DFT results

Q: What does DFT (r2SCAN) give for TiReSn2S8 (C2/m)?
A: The D_calc is 4.538 g/cm³, the average distance from each atom to its closest neighbor is 2.430 Å, the unit cell dimension a is 12.43 Å, the unit-cell edge length b is 7.487 Å, the lattice parameter c is 6.817 Å and the ∠(a, c) of the conventional cell is 122.9 deg.

Q: What does DFT (r2SCAN) give for AuGaSiSe4 (I-4)?
A: The D_calc is 5.800 g/cm³, the average distance from each atom to its closest neighbor is 2.359 Å, the unit cell dimension a is 5.832 Å, the lattice parameter c is 10.28 Å and the ⟨d_NN⟩ (Au site, 4-fold coordination) is 2.602 Å.

Task: estimate the DFT (r2SCAN) result for MgHfN2 (R-3m).
Answer: D_calc 8.545 g/cm³, average distance from each atom to its closest neighbor 2.220 Å, unit cell dimension a 3.181 Å, lattice parameter c 15.35 Å and ⟨d_NN⟩ (Hf site, 6-fold coordination) 2.201 Å

Q: What does hybrid DFT (HSE06) give for SrGa2O4 (Pnma)?
A: The D_calc is 6.303 g/cm³, the average distance from each atom to its closest neighbor is 2.061 Å, the unit cell dimension a is 9.381 Å, the unit-cell edge length b is 3.021 Å, the lattice parameter c is 10.82 Å and the ⟨d_NN⟩ (Ga site, 6-fold coordination) is 2.030 Å.

Task: estimate the hybrid DFT (HSE06) result for In3BP4 (Pmm2).
Answer: D_calc 4.628 g/cm³, average distance from each atom to its closest neighbor 2.272 Å, unit cell dimension a 3.875 Å, unit-cell edge length b 7.863 Å, lattice parameter c 5.642 Å and ⟨d_NN⟩ (In site, 4-fold coordination) 2.531 Å

Q: What does DFT (r2SCAN) give for Mg4Pd6SbAs (C2/m)?
A: The D_calc is 8.020 g/cm³, the average distance from each atom to its closest neighbor is 2.716 Å, the unit cell dimension a is 13.45 Å, the unit-cell edge length b is 4.510 Å, the lattice parameter c is 7.812 Å and the ∠(a, c) of the conventional cell is 125.4 deg.

Task: estimate the DFT-PBEsol result for NaInTe2 (R-3m).
Answer: D_calc 5.500 g/cm³, average distance from each atom to its closest neighbor 3.040 Å, unit cell dimension a 4.256 Å, lattice parameter c 22.69 Å and ⟨d_NN⟩ (Te site, 6-fold coordination) 3.105 Å

Q: What does DFT (r2SCAN) give for W2CuPd3 (Pmm2)?
A: The D_calc is 14.40 g/cm³, the average distance from each atom to its closest neighbor is 2.640 Å, the unit cell dimension a is 2.718 Å, the unit-cell edge length b is 3.946 Å, the lattice parameter c is 8.067 Å and the ⟨d_NN⟩ (Cu site, 12-fold coordination) is 2.712 Å.

Task: estimate the DFT (r2SCAN) result for Sc3InGaN5 (R3m).
Answer: D_calc 5.762 g/cm³, average distance from each atom to its closest neighbor 2.225 Å, unit cell dimension a 3.186 Å, lattice parameter c 38.30 Å and ⟨d_NN⟩ (Ga site, 6-fold coordination) 2.183 Å

Task: estimate the hybrid DFT (HSE06) result for LiIrSSe (R3m).
Answer: D_calc 6.160 g/cm³, average distance from each atom to its closest neighbor 2.338 Å, unit cell dimension a 3.702 Å, lattice parameter c 21.14 Å and average Li-site bond length (first coordination sphere) 2.260 Å

Q: What does hybrid DFT (HSE06) give for Ag4TiGeS6 (P1)?
A: The D_calc is 4.524 g/cm³, the average distance from each atom to its closest neighbor is 2.319 Å, the unit cell dimension a is 6.797 Å, the unit-cell edge length b is 6.826 Å, the lattice parameter c is 6.994 Å and the average distance from Ge to its 4 nearest neighbors is 2.237 Å.

Q: What does DFT (r2SCAN) give for Ga5In3N8 (P3m1)?
A: The D_calc is 6.472 g/cm³, the average distance from each atom to its closest neighbor is 1.985 Å, the unit cell dimension a is 3.312 Å, the lattice parameter c is 21.75 Å and the ⟨d_NN⟩ (In site, 4-fold coordination) is 2.111 Å.

Q: What does DFT (r2SCAN) give for TiWNi2Zn2 (P-3m1)?
A: The D_calc is 10.23 g/cm³, the average distance from each atom to its closest neighbor is 2.469 Å, the unit cell dimension a is 4.212 Å, the lattice parameter c is 5.069 Å and the ⟨d_NN⟩ (W site, 14-fold coordination) is 2.704 Å.

Q: What does DFT (r2SCAN) give for HfMo3 (P4/mmm)?
A: The D_calc is 11.62 g/cm³, the average distance from each atom to its closest neighbor is 2.786 Å, the unit cell dimension a is 4.549 Å, the lattice parameter c is 3.219 Å and the ⟨d_NN⟩ (Mo site, 8-fold coordination) is 2.786 Å.

When ZnTe (F-43m) is measured, the density is 5.6 g/cm³.
Task: estimate the r²SCAN+D3(BJ) result for ZnTe (R-3m).
Answer: D_calc 5.763 g/cm³, average distance from each atom to its closest neighbor 2.641 Å, unit cell dimension a 4.276 Å and ⟨d_NN⟩ (Zn site, 4-fold coordination) 2.677 Å

Task: estimate the DFT-PBEsol result for Cd2MgS2Te (P3m1).
Answer: D_calc 4.506 g/cm³, average distance from each atom to its closest neighbor 2.560 Å, unit cell dimension a 4.237 Å, lattice parameter c 10.45 Å and ⟨d_NN⟩ (Mg site, 4-fold coordination) 2.590 Å

Q: What does DFT (r2SCAN) give for TaPd6In (P4/mmm)?
A: The D_calc is 12.46 g/cm³, the average distance from each atom to its closest neighbor is 2.753 Å, the unit cell dimension a is 3.960 Å, the lattice parameter c is 7.940 Å and the ⟨d_NN⟩ (Ta site, 12-fold coordination) is 2.758 Å.

Q: What does DFT (r2SCAN) give for In3GaNSb3 (Pm)?
A: The D_calc is 5.909 g/cm³, the average distance from each atom to its closest neighbor is 2.437 Å, the unit cell dimension a is 7.302 Å, the unit-cell edge length b is 4.259 Å, the lattice parameter c is 7.579 Å and the ∠(a, c) of the conventional cell is 108.9 deg.

Q: What does DFT (r2SCAN) give for Cu4HgO5 (I4/m) (remark: doubtful: two programs disagree under PBEsol)?
A: The D_calc is 8.456 g/cm³, the unit cell dimension a is 7.210 Å and the lattice parameter c is 4.041 Å.

Task: estimate the DFT-PBEsol result for CsInSe (Cmcm).
Answer: D_calc 5.116 g/cm³, average distance from each atom to its closest neighbor 3.017 Å, unit cell dimension a 4.131 Å, unit-cell edge length b 18.80 Å, lattice parameter c 5.461 Å and ⟨d_NN⟩ (Cs site, 14-fold coordination) 3.961 Å

Q: What does DFT (r2SCAN) give for OsBiSb (Pmn2_1)?
A: The D_calc is 12.56 g/cm³, the average distance from each atom to its closest neighbor is 2.670 Å, the unit cell dimension a is 3.300 Å, the unit-cell edge length b is 6.094 Å, the lattice parameter c is 6.853 Å and the ⟨d_NN⟩ (Bi site, 4-fold coordination) is 2.828 Å.

Task: estimate the DFT-PBEsol result for GeHf2Te3 (P-3m1).
Answer: D_calc 9.253 g/cm³, average distance from each atom to its closest neighbor 2.921 Å, unit cell dimension a 3.654 Å, lattice parameter c 12.61 Å and ⟨d_NN⟩ (Hf site, 6-fold coordination) 2.883 Å

Task: estimate the DFT (r2SCAN) result for MgGa3 (Pm-3m) (remark: doubtful: two programs disagree under PBEsol).
Answer: D_calc 5.493 g/cm³

Q: What does hybrid DFT (HSE06) give for Li3SbSe4 (I-42m)?
A: The D_calc is 3.755 g/cm³, the average distance from each atom to its closest neighbor is 2.518 Å, the unit cell dimension a is 5.965 Å, the lattice parameter c is 11.40 Å and the average distance from Se to its 4 nearest neighbors is 2.546 Å.